Task: estimate the TASK result for H interstitial near the amorphous HfO₂/amorphous Al₂O₃ interface (depth of 0.3 Å in amorphous Al₂O₃ from interface 2, 1 O neighbor(s) in charge state +1, 2 Hf neighbor(s) in charge state -1) (remark: one site in one model; shallow levels aren't counted; its depth differs with its charge).
Answer: stable charge with the Fermi level at the VBM of amorphous HfO2 1 e and stable charge with the Fermi level at the CBM of amorphous HfO2 -1 e

Task: estimate the HSE06 result for H interstitial near the amorphous HfO₂/amorphous SiO₂ interface (depth of 4.0 Å in amorphous SiO₂ from interface 2, 1 O neighbor(s) in charge state +1, 1 Si neighbor(s) in charge state -1) (remark: one site in one model; shallow levels aren't counted; includes a wider rearrangement of the stack; its depth differs with its charge).
Answer: stable charge with the Fermi level at the VBM of amorphous HfO2 1 e and stable charge with the Fermi level at the CBM of amorphous HfO2 -1 e